Computed values

p(2×2)-O/Ir(111) (0.25 ML, fcc hollow), O atom (in C3CoNO4; bonded to C and Co) of reacted Co(CO)3(NO) (split into C2CoNO3 (on Ir) and CO (on Ir and O)), at a coverage of 0.98/nm²
functional: r2SCAN+rVV10
remark: other products may be lower
bond length O-C: 1.25 Å
bond length O-Co: 1.91 Å
height above the adsorbate-free surface's top heavy atom: 1.7 Å

clean silicon (111) surface with its 2×2 adatom–rest-atom reconstruction, O atom (bonded to C, and to Si of the surface; accepting an H bond from O) of intact adsorbed acetylacetone (enol), at a coverage of 0.65/nm²
functional: r2SCAN+rVV10
remark: the real surface's full reconstruction is left out; at best metastable, as a reacted form is lower
bond length O-C: 1.39 Å
bond length O-Si (to the surface): 1.71 Å
hydrogen-bond length from H to its acceptor (accepted from O): 1.95 Å
height above the adsorbate-free surface's top heavy atom: 1.6 Å